{"formula": "Co", "sg": "Fm-3m", "case": "F_i, ferromagnetic host, a further low-energy position, fluorine adjacent to 6 cobalt atoms, 1.78 Å from the closest cobalt site of the undistorted lattice", "xc": "RPBE", "shortest F-Co distance [Å]": 2.05}